formula & space group & system & method & ΔE$_{sub}$ [eV] \\
\hline
Ga$_5$AlP$_3$As$_3$ & P3m1, #156 & Hg-on-Ga substitution (site 1 of 5), substituted fraction x = 1/15 & hybrid DFT (HSE06) & 1.9 \\